DFT results

At the PBEsol level, a 4-atom Sb cluster on TiN(111) terminated by a complete F layer at the positions of the next N layer (adsorbed without reacting with the surface) (remark: the same calculation in r2SCAN+rVV10 missed its lab check; the flat form may be barely stable, or a saddle; an idealized termination) shows a heaped or upright form energy, taken relative to the flat-lying form of -1.99 eV.
According to r2SCAN+rVV10, one Kr atom in glassy GeSe2 (at the top of the barrier in one periodic cell's bottleneck, closest contact 3.06 Å between Kr of the gas and Se of the glass, opening centred 2.55 Å from the nearest atom of the undisturbed structure) (remark: a learned potential made the glass) has an atoms-in-molecules (AIM) charge on krypton of -0.02 e, a Δr_max of the host atoms of 0.94 Å and a glass-network distortion energy ΔE_dist of 0.67 eV.